Computed values

Calculations on H₂(a) → 2 H(a) over Rh(211) predosed with H to 15.0 atoms/nm² (1.07 nm² of surface per periodic cell) with harmonic transition-state theory on rev-vdW-DF2 (remark: this method missed its lab check on clean surfaces' barriers; getting through the layer probably has a higher barrier) yield a log10 of the backward rate constant in site⁻¹ s⁻¹ at 300 °C and unit coverages of 8.1 and a log₁₀ of the reaction probability per gas-surface collision at 300 °C, without blocking by the layer of -0.7.
With LAK on r2SCAN geometries, we obtain for an O atom (bonded to 1 In, 1 Ga and 1 Zn at 1.86 to 2.15 Å) in amorphous InGaZnO₄ generated with a cooling rate of 3 K/ps (undefected host, quenched structure no. 5) (remark: such values missed their lab check; a learned potential made the glass) a nuclear quadrupole coupling constant C_Q of ¹⁷O of 3.20 MHz.
Calculations on a free-standing 1.9 nm thick (110) film of RuAl (space group Pm-3m) (9 atomic layers, with 7.9 H atoms/nm² adsorbed in an ordered layer on the top face, 300 K, current along [1-10]) with RPBE on rescaled r2SCAN geometries (remark: not checked against measurements; a slightly lower magnetic state may exist; for the clean film: functionals differ widely on its moments) yield a fraction of the adsorbate-free film's ballistic conductance along the same lattice direction of 0.902.
With r2SCAN+rVV10, we obtain for strontium-substituted ZrO₂ in the ferroelectric o-phase (Pca21) with a cation doping level of 6.25%, a compensating vacancy concentration of 3.12% of O sites and sequential dopant filling of adjacent (001) cation layers (no applied stress or strain, modeled with a Zr₃₀Sr₂O₆₂ cell) an average Born effective charge of Sr of 2.61 e, an average Born effective charge of Zr of 5.34 e and an average Born effective charge of O of -2.67 e.
Calculations on the etch step (*N)2(*NH)Si(NH2) + HF(g) → (*N)(*NH)SiF(NH2) + *NH (HF breaking the Si-N back bond (to *N), with a neighbouring group of the surface as the proton's relay) on (0001) surface of β-Si₃N₄ with 6.0 NH₂ nm⁻² and 6.0 NH nm⁻² (simulation cell with a 1.50 nm² cross-section parallel to the surface) with r2SCAN+rVV10 (remark: this method missed its lab check on barriers) yield an energy barrier from the adsorbed state of 1.96 eV and a TS energy relative to separated reactants of 1.19 eV.
With r2SCAN-D4/SMD//B3LYP-D4 with 12 explicit outer waters, we obtain for the ligand substitution [Sc(H₂O)₇]³⁺ + C₂H₄NO₂⁻ → [Sc(C₂H₅NO₂)(OH)(H₂O)₄]²⁺ + 2 H₂O in water (ligand, in any protonation state: glycinate) (remark: the same calculation in ωB97M-V/SMD missed its lab check; the method's mean absolute error on like measurements is 1.9 log units) a base-10 logarithm of the binding constant K at 25 °C of 8.5.
With PBEsol ΔSCF on r2SCAN+rVV10 geometries, we obtain for a C atom (in C4H11O2Si; bonded to 3 H and C) of the adsorbed product of the step O-Si(nPr)(OMe)2* + H2O → O-Si(nPr)(OH)(OMe)* + MeOH (earlier: Si(nPr)(OMe)3 binds at O-H and loses OMe as MeOH) on α-cristobalite SiO₂(101) surface with 4.9 single silanol groups per nm² (adsorbed at an areal density of 0.61/nm²) (remark: not checked against measurements; the product may have lower forms) a core-level C 1s binding-energy shift (relative to C bonded to 3 H and C in gaseous Si(nPr)(OMe)3) of -0.41 eV.
Calculations on a-Al₂O₃/a-InGa₃Zn₂O₈ interface with a nearby oxygen vacancy (2.6 Å into the amorphous InGa3Zn2O8 from interface 1, total charge +1, reaction: H in the O vacancy → the vacancy + H on a nearby anion) with HISS (remark: one path at one site in one model; the products have a lower arrangement; not checked against measurements) yield a reverse reaction barrier of 0.94 eV and a total-energy change from initial to final state of 0.22 eV.
Calculations on an inhibitor layer of 3-hexyne (bound by hexyne → C6H9* + ½ H2) on Pt (111), bare (cell footprint 1.67 nm²) with RPBE//r2SCAN+rVV10 (remark: r2SCAN+rVV10 missed its lab check on layers' densities and losses) yield a θ_sat, until sites run out or further molecules gain over 2.0 eV less than the first of 2.4 molecules per nm².
Calculations on the gas-phase reaction Ge(tfac)2 → Ge(tfac) + tfac (tfac: trifluoroacetylacetonato) with a collision-limit estimate on PBE0-D3(BJ) (remark: not checked against measurements) yield a maximum possible log10 k∞ at 200 °C, k∞ in s⁻¹ of -14.2, a maximum possible log10 k∞ at 300 °C, k∞ in s⁻¹ of -8.0 and a maximum possible log10 k∞ at 400 °C, k∞ in s⁻¹ of -3.7.
Calculations on the AlH(CH₃)₂Br* → AlH(CH₃)Br* + CH₃* reaction on aluminum-terminated γ-TiAl(110) with harmonic transition-state theory on r2SCAN+rVV10//rev-vdW-DF2 (remark: the same calculation in rev-vdW-DF2 missed its lab check on barriers; a bond is so stretched that an adsorbate may be little more than its pieces; the slab's lower magnetic state isn't used; further bonds break past the saddle) yield a log10 of the rate constant of the forward reaction in s⁻¹ at 200 °C of 8.4, a log10 of the rate constant of the forward reaction in s⁻¹ at 300 °C of 9.2 and a log10 of the rate constant of the forward reaction in s⁻¹ at 400 °C of 9.7.
With DFT (r2SCAN), we obtain for Al-doped Ge (Fd-3m, 6.8×10²⁰ cm⁻³, 1.56 at.% substitutional Al) (periodically repeated neutral dopants, lattice constants fixed at the undoped r2SCAN values, no SOC, L-point conduction band edge) (remark: not checked against measurements) a no. of itinerant holes per dopant atom of 1.
With PBEsol on rescaled r2SCAN geometries, we obtain for a substrate-free layer, 2.99 nm thick, parallel to the (0001) plane of hexagonal Ru (space group P6₃/mmc, hexagonal) (slab of 14 atomic layers, ordered N adlayer (7.9 atoms/nm²) on the top surface, 300 K, transport along [1-100]) (remark: not checked against measurements) a ballistic Landauer conductance per width of 51.1 G₀/nm, a Sharvin conductance per unit cross section G_Sh/A of 1.33 ×10¹⁵ S/m², a conductance per unit cross section relative to bulk in the ballistic limit of 0.942, a relative conductivity σ/σ_bulk (constant-τ approximation, same τ for both) of 0.720 and a fraction of the adsorbate-free film's ballistic conductance along the same lattice direction of 0.902.
Calculations on the gas-phase reaction WO2(OtBu)2 → WO2(OtBu) + OtBu with r2SCAN-D4//PBE0-D3(BJ) (remark: not checked against measurements) yield a BDE_298 of 451.4 kJ mol⁻¹.
With r2SCAN+rVV10, we obtain for iPrOH adsorbed on TiN(111), with a full layer of NH in the places of the next N (molecular adsorbate, areal density 1.08 nm⁻²) (remark: not checked against measurements; an idealized termination) an adsorption energy (negative if bound) of -0.53 eV.
Calculations on gaseous SiMe(OH)2 (name: dihydroxo(methyl)silicon) with B2GP-PLYP-D3(BJ)//ωB97X-D3(BJ) (remark: not checked against measurements) yield an IE_v of 7.66 eV, an adiabatic ionisation potential (AIP) of 6.28 eV, an EA_vert of 0.40 eV, an EA_adiab of 0.97 eV and a vertical photodetachment energy of the anion of 1.58 eV.
Calculations on hexagonal AlN (space group P6₃mc, hexagonal) (wurtzite, (0001)[2-1-10] shear, all other stress components relaxed) with DFT (r2SCAN) yield a shear stress (true) at 1.4% applied shear strain of 1.74 GPa, a shear stress (true) at 3.5% applied shear strain of 4.31 GPa, a shear stress (true) at 7% applied shear strain of 8.40 GPa, a shear stress (true) at 10.5% applied shear strain of 12.1 GPa, a shear stress (true) at 14% applied shear strain of 15.2 GPa and a shear stress (true) at 17.5% applied shear strain of 17.7 GPa.
Calculations on a Ga atom (neighbours O at 1.84, 1.84 and 1.87 Å; H at 1.55 Å; nearest metal Ga at 3.11 Å; 1.55 Å from the defect) at interstitial H (charge -1; as H on metal; nearest metals Ga at 1.5 Å, In at 1.9 Å, In at 3.1 Å, Ga at 3.2 Å and Ga at 3.2 Å) in amorphous In-Ga mixed oxide with a molar In-to-Ga ratio of 1:1 with DFT (r2SCAN) (remark: such values missed their lab check; a learned potential made the glass; usually not the lowest form at this charge) yield a nuclear quadrupole coupling constant C_Q of ⁷¹Ga of -12.6 MHz and a η (EFG) of 0.88.
With ωB97M-V//ωB97X-D3(BJ), we obtain for the gas-phase dissociation Ni(CO)(PMe3)⁺ → Ni(PMe3) + CO⁺ (remark: not checked against measurements; the double hybrid and the other functionals disagree; a ground state's spin is unsure) a dissociation energy at 0 K of 10.34 eV.
With ωB97M-V/SMD//B3LYP-D4, we obtain for acid hydrolysis of the Si–C bond in the low-k organosilicate cluster model Si(OSiH₃)₂(OH)-CH₃ by aqueous H₃O⁺ (3 extra explicit H2O, [etchant] = 1 M, dissociative mechanism) (remark: this method missed its lab check; probably too high, as the hydronium must stay beside the bond) a ΔG of the reactant complex vs. separated reactants (25 °C) of 38.0 kJ mol⁻¹, a Gibbs energy of the first transition state relative to the separated reactants (Si-C breaks and 3 H transfers, 25 °C) of 193.6 kJ/mol, a Gibbs energy of the first intermediate relative to the separated reactants (with the bond broken and nothing in its place, 25 °C) of 177.3 kJ/mol, a Gibbs energy of the second intermediate relative to the separated reactants (with the bond whole, 25 °C) of 184.1 kJ/mol and a free energy of the product complex with respect to the isolated reactants at 25 °C of -43.5 kJ mol⁻¹.
Calculations on the reaction Si2H6(g) → Si2H5* + H* (dissociative adsorption) at the two atoms of one dimer (bare Si and bare Si) on Si₀.₂₅Ge₀.₇₅(001)-(2×1), clean surface (cell cross-section 2.51 nm² parallel to the surface) with rev-vdW-DF2//r2SCAN+rVV10 (remark: r2SCAN+rVV10 missed its lab check on barriers; one random arrangement of the alloy) yield an energy barrier measured from the adsorbed state of 0.20 eV, a transition state energy with respect to the isolated reactants of -0.24 eV, an activation energy of the reverse reaction of 1.94 eV and an overall barrier height, largest energy difference between any state and a later, higher one of 0.20 eV.
Calculations on a complex of the O vacancy and Mg incorporated on the Hf sublattice in monoclinic HfO₂ (charge +1, spin 1/2, on the O site with 3 Hf at a mean 2.08 Å, about C1 symmetry, nucleus: Hf with 7 O at 2.08 to 2.29 Å, 3.88 Å from the atom with the most spin) with r2SCAN on HSE06 geometries (remark: this charge is never the stable one; the isotropic part lacks core polarization) yield an isotropic component of the ¹⁷⁷Hf hyperfine tensor of -3.11 MHz and an axial part (A∥ − A_iso)/2 of the ¹⁷⁷Hf hyperfine tensor of -0.09 MHz.
Calculations on gaseous VO2(OH) (name: hydroxodioxovanadium) with B2GP-PLYP-D3(BJ)//ωB97X-D3(BJ) (remark: not checked against measurements; the double hybrid and the other functionals disagree) yield a vertical photodetachment energy of the anion of 1.89 eV.
With rev-vdW-DF2, we obtain for SiBr₃N(CH₃)₂(ads) → N(CH₃)₂(ads) + SiBr₃(ads) on hexagonal MoSi₂(10-11) (Si termination) (remark: a lower path, on which other bonds change too, may exist) a d(N–Si) at the transition state for the bond being cleaved of 2.69 angstrom, an abs(ν_imag) at the TS, rigid slab of 57 1/cm, a Bader charge on the adsorbate in the transition state (net) of -0.82 e and a ΔE_ZPE‡ for the forward reaction of -0.05 eV.
Calculations on the removal of one surface atom as SiF2(g) on Si(111):Cl (one Cl per top Si atom) after 5.2 nm⁻² of the Cl is displaced by F (simulation cell with a 1.15 nm² cross-section parallel to the surface) with HSE06//r2SCAN+rVV10 (remark: not checked against measurements; an upper bound) yield a removal energy at the easiest site found, with any ligands taken from the surface of 5.14 eV.
With r2SCAN+rVV10//rev-vdW-DF2, we obtain for CH₃NH₂* → CH₃NH* + H* on Al/Ni-terminated NiAl(110) (remark: not checked against measurements) a reaction energy with each species adsorbed separately of 0.12 eV.
With r2SCAN ΔSCF, we obtain for a metal with a share of the trapped electrons at an O vacancy (charge 0) in amorphous multicomponent oxide with In, Ga and Zn cations in a mole ratio of 3:1:1 (remark: not checked against measurements; a learned potential made the glass; some sites may ionize in a larger cell) a mean shift in Ga 2p core-electron binding energy (ΔCEBE) across 6 sites where the atom is gallium, measured from that element's average in the defect-free film of -0.21 eV, a min. ΔBE(Ga 2p) (6 Ga sites, vs. mean Ga BE of the defect-free film) of -0.51 eV, a XPS binding-energy shift of Ga 2p from the gallium average in the defect-free film (highest value among 6 sites where the probed atom is Ga) of 0.42 eV and a 1σ scatter in ΔE_B(Ga 2p) over 6 sites where the atom is Ga of 0.36 eV.
Calculations on the decomposition of adsorbed SiCl₂N(C(CH₃)(NCH₃))(CH₃) to adsorbed SiClN(C(CH₃)(NCH₃))(CH₃) and an adsorbed chlorine atom on Si-terminated MnP-type RhSi(011) (lattice parameters b < a < c) with r2SCAN+rVV10//rev-vdW-DF2 (remark: not checked against measurements) yield a reaction energy with each species adsorbed separately of -0.56 eV.
With optB88-vdW//rev-vdW-DF2, we obtain for the SiHN(CH₃)₂* fragmentation step giving N(CH₃)₂* + SiH* on an W(110) slab (remark: the same calculation in rev-vdW-DF2 missed its lab check) a reaction barrier measured from the adsorbed reactant of 0.28 eV.
With r2SCAN+rVV10//rev-vdW-DF2, we obtain for HN(CH₃)₂* → N(CH₃)₂* + H* on Hf/N-terminated HfN(100) (remark: not checked against measurements; the program warned about an electronic state) a reaction energy with each species adsorbed separately of -0.72 eV.
Calculations on the Si–H cleavage reaction of Si(OH)₃-H with HF₂⁻ in water (3 additional explicit water molecules, 1 M etchant, associative mechanism) with ωB97M-V/SMD//B3LYP-D4 (remark: this method missed its lab check) yield a ΔG of the reactant complex vs. separated reactants (25 °C) of 5.0 kJ mol⁻¹, a Gibbs energy of activation for TS1 measured from the separated reactants (Si-F formation and H transfer, 25 °C) of 41.9 kJ mol⁻¹, a ΔG of the adduct intermediate with respect to the separate reactants at 25 °C of 24.0 kJ mol⁻¹, a Gibbs free energy of TS2 (Si–H bond cleavage with H transfer) relative to the separated reactants at 25 °C of 56.1 kJ mol⁻¹ and a free energy of the product complex with respect to the isolated reactants at 25 °C of -88.8 kJ mol⁻¹.
With ωB97M-V//ωB97X-D3(BJ), we obtain for gas-phase decomposition of the PtO(OH)₂⁻ anion to OH⁻ and neutral PtO(OH) (remark: not checked against measurements) a dissociation energy at 0 K of 3.27 eV.